First-principles data

Q: What does GGA-PBE give for ordered In₀.₅Ga₀.₂₅Al₀.₂₅Sb₀.₃₇₅As₀.₆₂₅ (Pm) (remark: doubtful: it includes the strain energy of another functional's geometry)?
A: The mixing energy relative to In₂GaAlAs₄ and In₂GaAlSb₄ in the R3m structure is 30.13 meV/atom.